compound & space group & system & method & lowest optical phonon frequency at Γ (imaginary shown as negative) [cm-1] \\
\hline
ordered Cs$_{0.25}$K$_{0.25}$Rb$_{0.5}$MgBi & #107 & constrained to the CsKRb$_2$Mg$_4$Sb$_4$ lattice & GGA-PBEsol & 50.11 \\
BaFCl & #129 & - & GGA-PBEsol & 80.26 \\
SrRuTeO6 & P312 & -2.4% uniaxial strain along [0001], other dimensions held & HSE & 130.5 \\
ordered Mg$_{0.4}$Zn$_{0.6}$S$_{0.6}$Te$_{0.4}$ & #160 & uniaxial strain ε = -1% along [1$\bar{1}$00] & PET-OMat-S (machine-learned potential) & 23.33 \\
1T-platinum(IV) selenide & #164 & uniaxial strain ε = +1.5% along [11$\bar{2}$0] & vdW-DF2 & 137.2 \\
Au2ZnGeS4 & I-42m, #121 & - & r²SCAN & -57.36 \\
CsSbSTe & #160 & - & PBEsol0+SOC & -25.63 \\
NaIn3P2Se2 & P-4m2 & - & GGA-PBEsol & 35.21 \\